Calculated properties

compound & system & functional & remark & result \\
\hline
a-Ta2O5 slab with 4.7 surface OH per nm² & reaction Hacac → acac* + H* (by O-H scission; Hacac = acetylacetone (enol)), 1.27 nm² surface unit cell & HSE06-D3(BJ)//r²SCAN+rVV10 & r2SCAN+rVV10 missed its lab check on barriers; one patch of a glass that a learned potential made; the slab has a lower form & surface reaction barrier starting from the adsorbed state 0.40 eV; saddle-point energy relative to the isolated reactants -1.06 eV \\
h-BN & complex of a N monovacancy and a B monovacancy (V_N–V_B), at the measured lattice, charge -1, spin 1/2, about C2v symmetry, nucleus: N with 3 B at 1.44 to 1.50 Å, 2.48 Å from the atom with the most spin, mean of 2 alike & r²SCAN on HSE06 geometries & - & C_Q(¹⁴N) 0.30 MHz; spin density integrated over the atom's Voronoi cell 0.023 electrons \\